{"formula": "SrMgSn", "sg": "Pnma", "case": "(001) surface, 17.5 Å film", "xc": "HSE06", "theoretical band gap [eV]": 0.3}
{"formula": "rhombohedral Hf6InN(11-20) slab", "sg": "R-3, rhombohedral", "case": "12.6 Å slab", "xc": "HISS", "theoretical band gap [eV]": 0.0}
{"formula": "WRh2Co", "case": "(100) slab, film thickness ca. 8 Å, {0001} surface in the underlying hexagonal setting, Mo substitution at the outermost Co positions", "xc": "HISS", "theoretical band gap [eV]": 0.0}
{"formula": "monoclinic Ag7In3(100) slab", "sg": "C2/m, monoclinic", "case": "14.6 Å slab", "xc": "HISS", "theoretical band gap [eV]": 0.0}